DFT results

Calculations on the gas-phase DI channel e⁻ + MnI<sub>2</sub> → 2e⁻ + MnI⁺ + I with PBE0-D3(BJ)//ωB97X-D3(BJ) (remark: not checked against measurements; includes a large, rough spin-orbit shift) yield a thermochemical threshold energy at 0 K of 10.81 eV.
Calculations on the band of the bend of SiH bonded to Ge and two Si (2 modes per cell) at the reacting site after the step AsH3(g) → AsH2* + H* (at the two atoms of one dimer (bare Si and bare Si)) on clean Si0.5Ge0.5(001)-2×1 (2.5 nm² cell) with PBEsol (remark: not checked against measurements; the product may have lower forms; rough, from few k-points) yield an infrared intensity (per cell, summed over both in-plane directions) of 900 km/mol.
With ωB97M-V/SMD//B3LYP-D4, we obtain for the breaking of the Si-N bond of the SiN_x model cluster Si(OH)<sub>3</sub>-N(SiH<sub>3</sub>)<sub>2</sub> by the H<sub>3</sub>PO<sub>4</sub>/H<sub>3</sub>O⁺ pair in water (associative mechanism, 3 additional explicit waters, preformed etchant complex at 1 mol/L) (remark: this method missed its lab check) a Gibbs energy of the reactant complex relative to the separated reactants (25 °C) of 16.6 kJ/mol, a Gibbs energy of the first transition state relative to the separated reactants (Si-O forms, 25 °C) of 49.9 kJ/mol, a Gibbs energy of the intermediate relative to the separated reactants (adduct, 25 °C) of 22.0 kJ/mol, a Gibbs energy of the second transition state relative to the separated reactants (Si-N breaks, 25 °C) of 27.6 kJ/mol and a Gibbs energy of the product complex relative to the separated reactants (25 °C) of -20.4 kJ/mol.
Calculations on the reaction ZnCl2(CO)2* + 2 H* (on O) → Zn vacancy holding 2 H + ZnCl2(CO)2(g) at a top Zn atom (originally bonded to 3 O) on bare wurtzite ZnO(10-10) (1.34 nm² cell) with RPBE//r2SCAN+rVV10 (remark: not checked against measurements; a state may be metastable) yield a desorption energy of the etch product of 1.46 eV.